First-principles data

Task: estimate the r2SCAN result for an O atom (bonded to 1 In, 1 Ga and 2 Zn; 3.41 Å from the defect) at interstitial H (charge +1; as a hydroxyl; nearest metals Zn at 2.4 Å, Ga at 2.5 Å, Zn at 2.7 Å, Zn at 3.3 Å and Zn at 3.3 Å) in amorphous InGaZnO4 of low density (4.75 g/cm³) (remark: not checked against measurements; a learned potential made the glass; includes a lasting rearrangement of the glass; without the cell's charged background, about 0.2 eV higher per unit of positive charge; with the core hole its sign may differ).
Answer: ΔEB(O 1s, initial state) with respect to the pristine-film O average 0.07 eV and O 1s binding energy shift without final-state effects, relative to the same atom in the absence of the defect 0.20 eV

Task: estimate the r2SCAN result for an O atom (bonded to 1 In, 1 Ga and 2 Zn; 2.86 Å from the defect) at an O vacancy holding two H (charge +2; as one H on metal and a hydroxyl; the missing O was bonded to 3 In and 1 Ga; nearest metals Ga at 1.7 Å, In at 2.3 Å, In at 2.6 Å, In at 2.9 Å and In at 3.3 Å) in amorphous mixed oxide of indium, gallium and zinc in the atomic proportions 3:1:1 (remark: not checked against measurements; a learned potential made the glass; without the cell's charged background, about 0.2 eV higher per unit of positive charge; with the core hole its sign may differ).
Answer: ΔEB(O 1s, initial state) with respect to the pristine-film O average 0.24 eV and O 1s binding energy shift without final-state effects, relative to the same atom in the absence of the defect 0.25 eV

Q: What does r2SCAN give for an O atom (bonded to 2 In and 1 Ga; 3.60 Å from the defect) at interstitial H (charge -1; as a hydroxyl; nearest metals Ga at 2.6 Å, In at 2.6 Å, In at 2.6 Å, In at 2.7 Å and In at 3.2 Å) in amorphous ternary oxide containing indium and gallium in a mole ratio of 1 to 1 (remark: not checked against measurements; a learned potential made the glass; it may ionize in a larger cell; metals trap two of the electrons, and in HSE06 such forms are almost never as stable as charge +1; without the cell's charged background, about 0.2 eV higher per unit of positive charge; with the core hole its sign may differ)?
A: The ΔEB(O 1s, initial state) with respect to the pristine-film O average is 0.00 eV and the O 1s binding energy shift without final-state effects, relative to the same atom in the absence of the defect is -0.15 eV.

Q: What does r2SCAN give for an O atom (bonded to 4 Zn; 1.91 Å from the defect) at an O vacancy (charge +2; the missing O was bonded to 4 Zn; nearest metals Zn at 1.7 Å, Zn at 2.1 Å, Zn at 2.9 Å, Zn at 2.9 Å and Zn at 3.0 Å) in amorphous ternary oxide containing indium and zinc in a mole ratio of 1 to 5 (remark: not checked against measurements; a learned potential made the glass; without the cell's charged background, about 0.2 eV higher per unit of positive charge; with the core hole its sign may differ)?
A: The ΔEB(O 1s, initial state) with respect to the pristine-film O average is -0.14 eV and the O 1s binding energy shift without final-state effects, relative to the same atom in the absence of the defect is 0.12 eV.

Task: estimate the r2SCAN result for an O atom (bonded to 1 In and 4 Zn; to 1 In and 3 Zn without the defect; 3.11 Å from the defect) at interstitial H (charge -1; as a hydroxyl; nearest metals Zn at 2.2 Å, In at 2.5 Å, In at 2.7 Å, Ga at 3.3 Å and Ga at 3.3 Å) in amorphous mixed oxide of indium, gallium and zinc in the atomic proportions 3:1:2 (remark: not checked against measurements; a learned potential made the glass; the structure isn't a minimum in HSE06; it may ionize in a larger cell; metals trap two of the electrons, and in HSE06 such forms are almost never as stable as charge +1; includes a lasting rearrangement of the glass; without the cell's charged background, about 0.2 eV higher per unit of positive charge; with the core hole its sign may differ).
Answer: ΔEB(O 1s, initial state) with respect to the pristine-film O average 0.27 eV and O 1s binding energy shift without final-state effects, relative to the same atom in the absence of the defect 0.53 eV

Task: estimate the r2SCAN result for an O atom (bonded to 3 In and 1 Zn; 3.14 Å from the defect) at an O vacancy (charge 0; the missing O was bonded to 4 In; nearest metals In at 2.0 Å, In at 2.1 Å, In at 2.3 Å, In at 2.4 Å and In at 3.5 Å) in amorphous ternary oxide containing indium and zinc in a mole ratio of 5 to 1 (remark: not checked against measurements; a learned potential made the glass; it may ionize in a larger cell; with the core hole its sign may differ).
Answer: ΔEB(O 1s, initial state) with respect to the pristine-film O average 0.18 eV and O 1s binding energy shift without final-state effects, relative to the same atom in the absence of the defect -0.13 eV

Task: estimate the r2SCAN result for an O atom (neighbours Ga at 1.88 Å (which has 4 O), Zn at 1.96 Å (4 O), In at 2.09 Å (4 O)) in amorphous mixed oxide of indium, gallium and zinc in the atomic proportions 2:1:1 (defect-free, quenched sample 5) (remark: not checked against measurements; a learned potential made the glass).
Answer: ΔEB(O 1s, initial state) with respect to the pristine-film O average 0.28 eV

Q: What does r2SCAN give for an O atom (bonded to 3 In and 1 Ga; 2.74 Å from the defect) at interstitial H (charge -1; as H on metal; nearest metals In at 1.8 Å, In at 2.0 Å, In at 3.0 Å, Ga at 3.0 Å and Zn at 3.2 Å) in amorphous mixed oxide of indium, gallium and zinc in the atomic proportions 2:1:2 (remark: not checked against measurements; a learned potential made the glass; usually not the lowest form at this charge; without the cell's charged background, about 0.2 eV higher per unit of positive charge; with the core hole its sign may differ)?
A: The ΔEB(O 1s, initial state) with respect to the pristine-film O average is -0.24 eV and the O 1s binding energy shift without final-state effects, relative to the same atom in the absence of the defect is -0.40 eV.

Q: What does r2SCAN give for an O atom (bonded to 2 In and 2 Zn; 3.21 Å from the defect) at an O vacancy holding one H (charge -1; as H on metal; the missing O was bonded to 3 In and 1 Zn; nearest metals In at 1.7 Å, In at 2.3 Å, In at 2.5 Å, In at 2.5 Å and Zn at 3.5 Å) in amorphous ternary oxide containing indium and zinc in a mole ratio of 1 to 1 (remark: not checked against measurements; a learned potential made the glass; it may ionize in a larger cell; metals trap two of the electrons, and in HSE06 such forms are almost never as stable as charge +1; without the cell's charged background, about 0.2 eV higher per unit of positive charge; with the core hole its sign may differ)?
A: The ΔEB(O 1s, initial state) with respect to the pristine-film O average is 0.62 eV and the O 1s binding energy shift without final-state effects, relative to the same atom in the absence of the defect is 0.14 eV.

Q: What does r2SCAN give for an O atom (bonded to 3 In; 3.69 Å from the defect) at an O vacancy (charge 0; the missing O was bonded to 3 In; nearest metals In at 1.4 Å, In at 2.1 Å, In at 2.2 Å, In at 3.2 Å and In at 3.6 Å) in amorphous mixed oxide of indium, gallium and zinc in the atomic proportions 10:1:1 (remark: not checked against measurements; a learned potential made the glass; with the core hole its sign may differ)?
A: The ΔEB(O 1s, initial state) with respect to the pristine-film O average is 0.05 eV and the O 1s binding energy shift without final-state effects, relative to the same atom in the absence of the defect is 0.04 eV.

Task: estimate the r2SCAN result for an O atom (bonded to 3 Ga; 2.87 Å from the defect) at an O vacancy (charge 0; the missing O was bonded to 1 In and 3 Ga; nearest metals Ga at 1.3 Å, In at 2.2 Å, Ga at 2.4 Å, Ga at 3.0 Å and In at 3.5 Å) in amorphous In-Ga oxide (In:Ga = 1:5) (remark: not checked against measurements; a learned potential made the glass; with the core hole its sign may differ).
Answer: ΔEB(O 1s, initial state) with respect to the pristine-film O average 0.41 eV and O 1s binding energy shift without final-state effects, relative to the same atom in the absence of the defect 0.30 eV

Task: estimate the r2SCAN result for an O atom (bonded to 3 In and 1 Zn; 2.92 Å from the defect) at an O vacancy (charge 0; the missing O was bonded to 4 Zn; nearest metals Zn at 1.5 Å, Zn at 1.8 Å, Zn at 1.9 Å, Zn at 3.2 Å and Zn at 3.3 Å) in amorphous mixed oxide of indium, gallium and zinc in the atomic proportions 1:1:4 (remark: not checked against measurements; a learned potential made the glass; with the core hole its sign may differ).
Answer: ΔEB(O 1s, initial state) with respect to the pristine-film O average 0.17 eV and O 1s binding energy shift without final-state effects, relative to the same atom in the absence of the defect 0.11 eV

Task: estimate the r2SCAN result for an O atom (bonded to 1 In, 2 Ga and 1 Zn; 2.74 Å from the defect) at interstitial H (charge -1; as a hydroxyl; nearest metals Zn at 2.4 Å, Zn at 2.5 Å, Ga at 2.5 Å, Zn at 2.8 Å and In at 3.1 Å) in amorphous In-Ga-Zn oxide (In:Ga:Zn = 1:3:2) (remark: not checked against measurements; a learned potential made the glass; metals trap two of the electrons, and in HSE06 such forms are almost never as stable as charge +1; includes a lasting rearrangement of the glass; without the cell's charged background, about 0.2 eV higher per unit of positive charge; with the core hole its sign may differ).
Answer: ΔEB(O 1s, initial state) with respect to the pristine-film O average 0.32 eV and O 1s binding energy shift without final-state effects, relative to the same atom in the absence of the defect 0.11 eV

Q: What does r2SCAN give for an O atom (bonded to 2 Ga and 1 Zn; 3.01 Å from the defect) at interstitial H (charge -1; as a hydroxyl; nearest metals Ga at 2.5 Å, Ga at 2.6 Å, Ga at 2.6 Å, Ga at 2.6 Å and In at 2.6 Å) in amorphous mixed oxide of indium, gallium and zinc in the atomic proportions 1:2:1 (remark: not checked against measurements; a learned potential made the glass; metals trap two of the electrons, and in HSE06 such forms are almost never as stable as charge +1; without the cell's charged background, about 0.2 eV higher per unit of positive charge; with the core hole its sign may differ)?
A: The ΔEB(O 1s, initial state) with respect to the pristine-film O average is -0.38 eV and the O 1s binding energy shift without final-state effects, relative to the same atom in the absence of the defect is 0.19 eV.

Q: What does r2SCAN give for an O atom (neighbours Zn at 1.96 Å (which has 4 O), In at 2.17 Å (6 O), In at 2.26 Å (6 O), In at 2.28 Å (6 O)) in amorphous mixed oxide of indium, gallium and zinc in the atomic proportions 5:1:3 (defect-free, quenched sample 1) (remark: not checked against measurements; a learned potential made the glass)?
A: The ΔEB(O 1s, initial state) with respect to the pristine-film O average is 0.05 eV.

Q: What does r2SCAN give for an O atom (of a hydroxyl; neighbours Zn at 2.08 Å (which has 5 O), Zn at 2.15 Å (5 O), In at 2.32 Å (6 O); H at 0.966 Å; 0.97 Å from the defect) at interstitial H (charge +1; as a hydroxyl; nearest metals Zn at 2.5 Å, Zn at 2.5 Å, Zn at 2.5 Å, In at 2.6 Å and Zn at 3.1 Å) in amorphous mixed oxide of indium, gallium and zinc in the atomic proportions 1:3:6 (remark: not checked against measurements; a learned potential made the glass; without the cell's charged background, about 0.2 eV higher per unit of positive charge; with the core hole its sign may differ)?
A: The ΔEB(O 1s, initial state) with respect to the pristine-film O average is 0.73 eV and the O 1s binding energy shift without final-state effects, relative to the same atom in the absence of the defect is 1.04 eV.

Task: estimate the r2SCAN result for an O atom (bonded to 2 Ga and 1 Zn; 3.45 Å from the defect) at an O vacancy (charge 0; the missing O was bonded to 1 Ga and 2 Zn; nearest metals Ga at 1.5 Å, Zn at 1.6 Å, Zn at 2.0 Å, Ga at 3.1 Å and Zn at 3.6 Å) in amorphous ternary oxide containing gallium and zinc in a mole ratio of 1 to 2 (remark: not checked against measurements; a learned potential made the glass; with the core hole its sign may differ).
Answer: ΔEB(O 1s, initial state) with respect to the pristine-film O average 0.06 eV and O 1s binding energy shift without final-state effects, relative to the same atom in the absence of the defect -0.02 eV

Q: What does r2SCAN give for an O atom (bonded to 3 Ga; 2.66 Å from the defect) at an O vacancy holding one H (charge -1; as H on metal; the missing O was bonded to 4 Ga; nearest metals Ga at 1.2 Å, Ga at 1.5 Å, Ga at 3.2 Å, Ga at 3.4 Å and Ga at 3.4 Å) in amorphous Ga2O3 (remark: not checked against measurements; a learned potential made the glass; metals trap two of the electrons, and in HSE06 such forms are almost never as stable as charge +1; without the cell's charged background, about 0.2 eV higher per unit of positive charge; with the core hole its sign may differ)?
A: The ΔEB(O 1s, initial state) with respect to the pristine-film O average is 0.00 eV and the O 1s binding energy shift without final-state effects, relative to the same atom in the absence of the defect is 0.16 eV.

Task: estimate the r2SCAN result for an O atom (bonded to 2 Ga and 1 Zn; 2.98 Å from the defect) at an O vacancy holding two H (charge +2; as one H on metal and a hydroxyl; the missing O was bonded to 3 Ga; nearest metals Ga at 1.6 Å, Ga at 2.0 Å, Ga at 2.7 Å, Ga at 3.4 Å and Ga at 3.4 Å) in amorphous ternary oxide containing gallium and zinc in a mole ratio of 2 to 1 (remark: not checked against measurements; a learned potential made the glass; includes a lasting rearrangement of the glass; without the cell's charged background, about 0.2 eV higher per unit of positive charge; with the core hole its sign may differ).
Answer: ΔEB(O 1s, initial state) with respect to the pristine-film O average 0.47 eV and O 1s binding energy shift without final-state effects, relative to the same atom in the absence of the defect 0.05 eV

Q: What does r2SCAN give for an O atom (bonded to 2 Ga and 1 Zn; 3.90 Å from the defect) at an O vacancy holding one H (charge +1; as H on metal; the missing O was bonded to 3 Ga; nearest metals Ga at 1.8 Å, Ga at 2.2 Å, Ga at 2.4 Å, Ga at 3.3 Å and Ga at 3.5 Å) in amorphous ternary oxide containing gallium and zinc in a mole ratio of 5 to 1 (remark: not checked against measurements; a learned potential made the glass; without the cell's charged background, about 0.2 eV higher per unit of positive charge; with the core hole its sign may differ)?
A: The ΔEB(O 1s, initial state) with respect to the pristine-film O average is 0.14 eV and the O 1s binding energy shift without final-state effects, relative to the same atom in the absence of the defect is -0.02 eV.

Q: What does r2SCAN give for an O atom (bonded to 1 In and 3 Zn; 3.43 Å from the defect) at an O vacancy (charge 0; the missing O was bonded to 3 In and 1 Zn; nearest metals In at 2.0 Å, In at 2.0 Å, In at 2.7 Å, Zn at 2.7 Å and Zn at 2.9 Å) in amorphous ternary oxide containing indium and zinc in a mole ratio of 1 to 3 (remark: not checked against measurements; a learned potential made the glass; it may ionize in a larger cell; with the core hole its sign may differ)?
A: The ΔEB(O 1s, initial state) with respect to the pristine-film O average is 0.07 eV and the O 1s binding energy shift without final-state effects, relative to the same atom in the absence of the defect is -0.07 eV.

Q: What does r2SCAN give for an O atom (bonded to 1 Ga and 2 Zn; to 2 Ga and 2 Zn without the defect; 3.31 Å from the defect) at interstitial H (charge +1; as a hydroxyl; nearest metals Ga at 2.4 Å, Ga at 2.6 Å, Zn at 2.6 Å, Zn at 2.6 Å and Zn at 2.6 Å) in amorphous ternary oxide containing gallium and zinc in a mole ratio of 1 to 1 (remark: not checked against measurements; a learned potential made the glass; includes a lasting rearrangement of the glass; without the cell's charged background, about 0.2 eV higher per unit of positive charge; with the core hole its sign may differ)?
A: The ΔEB(O 1s, initial state) with respect to the pristine-film O average is -0.19 eV and the O 1s binding energy shift without final-state effects, relative to the same atom in the absence of the defect is -0.31 eV.

Task: estimate the r2SCAN result for an O atom (neighbours Ga at 1.80 Å (which has 4 O), Zn at 2.06 Å (5 O), In at 2.09 Å (6 O)) in amorphous mixed oxide of indium, gallium and zinc in the atomic proportions 2:2:1 (defect-free, quenched sample 4) (remark: not checked against measurements; a learned potential made the glass).
Answer: ΔEB(O 1s, initial state) with respect to the pristine-film O average -0.80 eV

Task: estimate the r2SCAN result for an O atom (bonded to 4 In; 3.19 Å from the defect) at an O vacancy holding one H (charge +1; as H on metal; the missing O was bonded to 3 In; nearest metals In at 2.0 Å, In at 2.1 Å, In at 2.2 Å, In at 3.7 Å and In at 3.7 Å) in amorphous ternary oxide containing indium and gallium in a mole ratio of 3 to 1 (remark: not checked against measurements; a learned potential made the glass; without the cell's charged background, about 0.2 eV higher per unit of positive charge; with the core hole its sign may differ).
Answer: ΔEB(O 1s, initial state) with respect to the pristine-film O average 0.24 eV and O 1s binding energy shift without final-state effects, relative to the same atom in the absence of the defect 0.11 eV